Simulation summary

1. ZrCl4 adsorbed on an isolated graphene sheet, coverage 0.77 per nm², intact: r2SCAN+rVV10 minimum non-bonding separation of adsorbate Zr from surface C 4.07 Å, largest change in Zr-Cl bond length on adsorption 0.003 Å